HISS run on LaFeSi3 (space group I4mm), (100) surface, 6.2 Å film finished: density of states within about 0.2 eV of the Fermi energy = 0.406 states/eV per atom
HSE06 run on Si₂C(100) (space group #119), slab thickness = 6.5 Å finished: density of states within about 0.2 eV of the Fermi energy = 0.108 states/eV per atom
MGGAC run on Ru2PtNiAl4 (space group P4mm) finished: density of states within about 0.2 eV of the Fermi energy = 0.331 states/eV per atom
SG4 run on TiNi₂Al₅(100) (space group #139), slab thickness = 7.8 Å finished: density of states within about 0.2 eV of the Fermi energy = 0.543 states/eV per atom
PBEsol run on IrCo₄(110) (space group #87), slab thickness = 7.9 Å finished: density of states within about 0.2 eV of the Fermi energy = 1.604 states/eV per atom, spin polarization ratio near the Fermi energy = -38.03 %, highest spin moment of any atom = 1.860 μ_B
r2SCAN+rVV10 run on ScTiIrNi(110) (space group #216), slab thickness = 6.6 Å finished: density of states within about 0.2 eV of the Fermi energy = 0.785 states/eV per atom
r²SCAN run on Pd₂ZnIn₂(100) (space group #127), slab thickness = 3.4 Å finished: density of states within about 0.2 eV of the Fermi energy = 0.541 states/eV per atom
HISS run on Mg2YPd4Al (space group R-3m), (11-20) surface, 4.5 Å film finished: density of states within about 0.2 eV of the Fermi energy = 0.385 states/eV per atom
WC run on Hf₃Mn₂Ag(110) (space group #123), slab thickness = 6.6 Å finished: density of states within about 0.2 eV of the Fermi energy = 1.025 states/eV per atom, spin polarization ratio near the Fermi energy = -38.97 %, highest spin moment of any atom = 1.989 μ_B
LDA run on V₅Al₂(100) (space group #12), slab thickness = 4.6 Å finished: density of states within about 0.2 eV of the Fermi energy = 1.298 states/eV per atom
PBEsol run on Ti₃Cu (space group #123) finished: density of states within about 0.2 eV of the Fermi energy = 0.893 states/eV per atom, Fermi-surface average of vF = 2.239 10⁵ m/s
PBEsol run on MoRu2, (0001) film, about 13 Å thick, with Ni for the outermost Ru finished: density of states within about 0.2 eV of the Fermi energy = 0.895 states/eV per atom
r²SCAN run on MnPt₂Al(110) (space group #123), slab thickness = 4.0 Å (remark: not the ground state) finished: density of states within about 0.2 eV of the Fermi energy = 0.354 states/eV per atom, highest spin moment of any atom = 4.433 μ_B
PBEsol run on Zr₂AlSi₂ (space group #71) finished: density of states within about 0.2 eV of the Fermi energy = 0.431 states/eV per atom, Hill shear modulus = 85.41 GPa, VRH Young's modulus = 213.2 GPa, Poisson's ratio from the Hill-averaged bulk and shear moduli = 0.248, polycrystalline longitudinal elastic wave velocity vl = 6.983 km/s, transverse elastic wave velocity in the polycrystal = 4.043 km/s
r2SCAN+D3(BJ) run on Y2Nb2C3 (space group C2/m), (110) surface, 9.7 Å film finished: density of states within about 0.2 eV of the Fermi energy = 0.459 states/eV per atom
r2SCAN+rVV10 run on FeNiZn₂(110) (space group #123), slab thickness = 5.5 Å finished: density of states within about 0.2 eV of the Fermi energy = 0.603 states/eV per atom, spin polarization ratio near the Fermi energy = -34.03 %, highest spin moment of any atom = 2.935 μ_B
HSE06 run on ZrNbAlC(112̄0) (space group #187), slab thickness = 6.3 Å finished: density of states within about 0.2 eV of the Fermi energy = 0.467 states/eV per atom
PBEsol run on NdRhSi₃(100) (space group #107), slab thickness = 4.2 Å finished: density of states within about 0.2 eV of the Fermi energy = 1.305 states/eV per atom, spin polarization ratio near the Fermi energy = 66.45 %, highest spin moment of any atom = 3.276 μ_B
r²SCAN run on Mg₃PtAl₃Ge₂ (space group #189) finished: density of states within about 0.2 eV of the Fermi energy = 0.202 states/eV per atom
HISS+SOC run on MgHfBi(100) (space group #129), slab thickness = 8.7 Å finished: density of states within about 0.2 eV of the Fermi energy = 0.266 states/eV per atom
r2SCAN+rVV10 run on L21 MnFe₂Al(110), slab thickness = 7.9 Å (remark: not the ground state) finished: density of states within about 0.2 eV of the Fermi energy = 0.801 states/eV per atom, spin polarization ratio near the Fermi energy = -37.41 %, highest spin moment of any atom = 3.105 μ_B
PBEsol run on ZrTi6Ge4 (space group R-3m), (0001) surface, 14.0 Å film finished: density of states within about 0.2 eV of the Fermi energy = 1.127 states/eV per atom
HSEsol run on CoAuIn(112̄0) (space group #156), slab thickness = 6.7 Å finished: density of states within about 0.2 eV of the Fermi energy = 0.277 states/eV per atom, spin polarization ratio near the Fermi energy = -5.44 %, highest spin moment of any atom = 1.994 μ_B
HSE06 run on CaPdAs2 (space group Cmcm) finished: density of states within about 0.2 eV of the Fermi energy = 0.285 states/eV per atom
PBEsol run on Y2CuGa (space group P4/mmm) finished: density of states within about 0.2 eV of the Fermi energy = 0.723 states/eV per atom, Fermi-surface average of vF = 3.213 10⁵ m/s, Hill shear modulus = 38.22 GPa, VRH Young's modulus = 97.89 GPa, second-order elastic constant C11 = 112.8 GPa, second-order elastic constant C12 = 50.10 GPa
HSE06 run on La3GaO (space group P4/mmm), (110) surface, 5.3 Å film finished: density of states within about 0.2 eV of the Fermi energy = 0.612 states/eV per atom
HISS run on MgPt₂Si₂(010) (space group #12), slab thickness = 10.3 Å finished: density of states within about 0.2 eV of the Fermi energy = 0.278 states/eV per atom
r²SCAN run on Pd₃Au₃Ga₂(101̄0) (space group #189), slab thickness = 6.1 Å finished: density of states within about 0.2 eV of the Fermi energy = 0.377 states/eV per atom
HISS run on V₅Cu(010) (space group #65), slab thickness = 12.0 Å finished: density of states within about 0.2 eV of the Fermi energy = 0.874 states/eV per atom
HSE06 run on BaZnGa (space group P63/mmc), (11-20) surface, 6.5 Å film (remark: doubtful) finished: density of states within about 0.2 eV of the Fermi energy = 0.568 states/eV per atom
HSE06 run on NbVRu₂ (space group #123) finished: density of states within about 0.2 eV of the Fermi energy = 0.631 states/eV per atom, Fermi-surface average of vF = 4.929 10⁵ m/s
HSE06 run on Y₂HfGa₂, thin film exposing the (100) face, ca. 14 Å thick, in the ordered crystal's own setting, outermost Ga sites occupied by Pb finished: density of states within about 0.2 eV of the Fermi energy = 0.780 states/eV per atom